Computed values

formula & space group & system & functional & remark & result \\
\hline
WMoSe2Te2 & P3m1 & Ti substituting for W, 1 in 4 & rev-vdW-DF2 & - & computed gap between the highest occupied and lowest unoccupied levels 0.000 eV \\
ordered W$_{0.5}$Mo$_{0.5}$STe & No. 156 & - & rev-vdW-DF2 & - & computed gap between the highest occupied and lowest unoccupied levels 0.062 eV \\
ordered Hf$_{0.25}$Zr$_{0.5}$Ti$_{0.25}$O$_2$ & No. 21 & vanadium on the Zr site, V doping level: 25% & hybrid DFT (HSE06) & - & computed gap between the highest occupied and lowest unoccupied levels 3.146 eV; net spin magnetization integrated over the cell 1 μB; highest spin magnetic moment among all atomic sites 0.982 μB \\
SnPbSi2Ge4 & I-4 & neutral Si interstitial, 32-atom cell & DFT (PBEsol) & - & computed gap between the highest occupied and lowest unoccupied levels 0.000 eV \\
Ta$_2$Nb$_4$AsP$_5$ & No. 8 & - & optB88-vdW & - & computed gap between the highest occupied and lowest unoccupied levels 0.000 eV \\
In$_3$P$_2$Sb & No. 156 & - & RPBE & - & computed gap between the highest occupied and lowest unoccupied levels 0.000 eV \\
In2S3 & R-3c & Hg substituting for In, 1 in 12 & PW91 & - & computed gap between the highest occupied and lowest unoccupied levels 0.000 eV \\
ordered In$_{0.5}$Ga$_{0.5}$As$_{0.5}$Sb$_{0.5}$ & No. 156 & Sn on the Sb site, site fraction 1/9 & DFT (PBE) & doubtful: the moment doesn't fit the electron count, so bands are partly filled on this k-mesh & computed gap between the highest occupied and lowest unoccupied levels 0.000 eV \\